Calculated properties

Q: What does r²SCAN+rVV10 give for the band of the C-C stretch of CH bonded to two C and Hf (mixed with the bend of CH bonded to two C and Hf; C-C stretch of CH3 bonded to C; the 3rd highest in wavenumber of 3 such; 2 modes per cell) at the reacting site after the step O-H* + Hf(MeCp)2Me(OMe) → O-Hf(MeCp)2Me* + MeOH on low-cristobalite SiO2(101) (single-silanol coverage: 4.9 nm⁻²) (in-plane cell area of 1.6 nm²) (remark: such values missed their lab check in r2SCAN+rVV10; the product may have lower forms)?
A: The ω_harm (intensity-weighted mean) is 1270 cm^-1 and the ω_harm (D in place of H) is 1222 cm^-1.